First-principles data

compound & case & functional & remark & result \\
\hline
Mg/Ge co-substituted wurtzite AlN with cation-site fractions of 16.7% Mg and 16.7% Ge & fully relaxed Al32Mg8Ge8N48 supercell, one special quasi-random structure & DFT-PBEsol & the same calculation in r2SCAN+rVV10 missed its lab check & thickness coupling coefficient kt² 6.3 % \\
OH-terminated α-cristobalite SiO2(101) bearing 4.9 single Si–OH groups per square nanometer & O atom (in C4H12NO3Si; bonded to 2 O) of the adsorbed product of the step O-SiMe2(NMe2)* + O3 → O-SiMe2(NMeCH2-OOOH)* (earlier: SiMe2(NMe2)2 binds at O-H and loses NMe2 as HNMe2), surface coverage 0.61 nm⁻² & r²SCAN ΔSCF on r²SCAN+rVV10 geometries & not checked against measurements; the product may have lower forms & initial-state part of the O 1s shift (relative to O bonded to 2 O in gaseous O3) -4.25 eV \\